DFT results

- rocksalt LaO in Fm-3m: r2SCAN magnetic moment per atom 0.0 μB/atom
- InGaO in P63/mmc: r2SCAN magnetic moment per atom 0.0 μB/atom
- InNbO3 in Pca21: r²SCAN+rVV10 magnetic moment per atom 0.0 μB/atom
- Zn4AsSe2I in I-42m: r²SCANh magnetic moment per atom 0.0 μB/atom